Computed values

Ir3Cr (space group Pm-3m), chromium-site niobium (Nb_Cr), 1 out of 8 | PBEsol+DMFT | largest lasting moment of a d shell in the paramagnet: 1.291 μB | largest instantaneous moment of a d shell: 2.379 μB
sillimanite (Al2SiO5), aluminum-site chromium (Cr_Al) (6-fold site), 1 out of 8 | PBEsol+DMFT | largest lasting moment of a d shell in the paramagnet: 2.940 μB | largest instantaneous moment of a d shell: 3.069 μB
V3WSeTe7 (space group R3m) | PBEsol+DMFT | largest lasting moment of a d shell in the paramagnet: 0.771 μB | largest instantaneous moment of a d shell: 1.999 μB
L12 Co3Ta (space group Pm-3m), tantalum-site strontium (Sr_Ta), 1 out of 8 | PBEsol+DMFT | largest lasting moment of a d shell in the paramagnet: 0.261 μB | largest instantaneous moment of a d shell: 1.454 μB
PdPt4MnAs (space group P4/mmm), manganese-site molybdenum (Mo_Mn), 1 out of 4 | PBEsol+DMFT | largest lasting moment of a d shell in the paramagnet: 4.179 μB | largest instantaneous moment of a d shell: 4.250 μB
Fe3Ge2 (space group R-3m), (10-11) face, film thickness 4.2 Å | PBEsol+DMFT | largest lasting moment of a d shell in the paramagnet: 2.155 μB | largest instantaneous moment of a d shell: 2.513 μB
NiMn2Cr (space group Fm-3m), (110) face, film thickness 6.0 Å | PBEsol+DMFT | largest lasting moment of a d shell in the paramagnet: 3.386 μB | largest instantaneous moment of a d shell: 3.583 μB
CrLiSe2 (space group R-3m), (11-20) face, film thickness 7.3 Å | PBEsol+DMFT | largest lasting moment of a d shell in the paramagnet: 3.288 μB | largest instantaneous moment of a d shell: 3.493 μB